Calculated properties

Calculations on Ge on the Al site paired with Li on the Al site (GeAl–LiAl) in 2H-AlN (charge +1, spin 1, about C1 symmetry, nucleus: N with 3 Al at 1.89 to 1.92 Å and 1 Li at 2.17 Å, with the most spin) with r2SCAN on HSE06 geometries (remark: the ground state is unsure; in a test radical the isotropic part was over 25% off the all-electron value) yield an isotropic hyperfine parameter A_iso of ¹⁴N of 20.4 MHz and a ¹⁴N anisotropic hyperfine constant b (A∥ = a + 2b) of 16.9 MHz.